LAK on r2SCAN geometries gives an In atom (bonded to 6 O; 3.98 Å from the defect) at an O vacancy holding two H (charge 0; as two H on metals; the missing O was bonded to 1 In, 1 Ga and 1 Zn; nearest metals Ga at 1.7 Å, Zn at 1.8 Å, In at 2.7 Å, Zn at 2.8 Å and In at 3.5 Å) in low-density amorphous structure of InGaZnO4 at 5.24 grams per cubic centimetre (remark: such values missed their lab check, which had only other elements; a learned potential made the glass) a quadrupole coupling C_Q of ¹¹⁵In of -149 MHz.